DFT-r2SCAN run on Ca2GeP2 (space group No. 36) finished: hole mass (harmonic mean over directions) = 0.268 m_e
r2SCAN+rVV10 run on Tl2MnFCl3 (space group No. 71) (remark: not the ground state) finished: hole mass (harmonic mean over directions) = 0.924 m_e, largest spin moment on one atom = 4.336 μB
SCAN+rVV10 run on Hf2CN4 (space group No. 164), (0001) plane strained biaxially by +2% finished: hole mass (harmonic mean over directions) = 1.080 m_e, energy relative to the unstrained cell = 8.971 meV/atom, mean in-plane stress, positive in tension = 6.154 GPa
DFT-r2SCAN run on C3H6N8 (space group P-1) (remark: doubtful) finished: hole mass (harmonic mean over directions) = 2.665 m_e
DFT-r2SCAN run on C18H10Cl2O2S2 (space group No. 2), +1.5% uniaxial deformation along [100] finished: hole mass (harmonic mean over directions) = 5.072 m_e
rVV10 run on C14H8Fe2N6O4S4 (space group No. 2), 6 GPa (remark: doubtful: the cell isn't fully relaxed) finished: hole mass (harmonic mean over directions) = 1.951 m_e, largest spin moment on one atom = 0.970 μB
DFT-PBEsol run on KAuCdS2 (space group No. 13) finished: hole mass (harmonic mean over directions) = 0.897 m_e, shear modulus (Hill average) = 9.35 GPa, Young's modulus (Hill average) = 24.83 GPa, Poisson's ratio (Hill average) = 0.328, longitudinal speed of sound in a polycrystal = 2.594 km/s
TPSS run on Ba3SnHf2O9 (space group P4/mmm), at 1.5 GPa finished: hole mass (harmonic mean over directions) = 1.301 m_e
r2SCAN+D3(BJ) run on ZrSn2S6 (space group P-31c) finished: hole mass (harmonic mean over directions) = 0.733 m_e, energy relative to the P-31m order with 67% unlike pairs = -0.919 meV/atom
DFT-PBEsol run on chalcopyrite AgGaS2 (space group I-42d), -0.8% biaxial strain in the (100) plane finished: hole mass (harmonic mean over directions) = 0.358 m_e, energy relative to the unstrained cell = 0.618 meV/atom, mean in-plane stress, positive in tension = -0.529 GPa
DFT (LDA) run on Bi4S3Te3 (space group No. 8), (0001) plane strained biaxially by -1.5% finished: hole mass (harmonic mean over directions) = 0.336 m_e
WC run on InAlB2P4 (space group No. 121) finished: hole mass (harmonic mean over directions) = 0.275 m_e
DFT-r2SCAN run on Mg2Sn2STe3 (space group P4mm) (remark: doubtful: the gap is so narrow that the bands may be inverted) finished: hole mass (harmonic mean over directions) = 0.129 m_e
DFT (LDA) run on TeAsBr (space group No. 156), constrained to the TeAsI lattice finished: hole mass (harmonic mean over directions) = 0.982 m_e
HSE06+D3 run on C28H26Si2 (space group No. 2) (remark: doubtful) finished: hole mass (harmonic mean over directions) = 2.893 m_e
DFT (LDA) run on CuNbO3 (space group No. 148) (remark: doubtful) finished: hole mass (harmonic mean over directions) = 3.274 m_e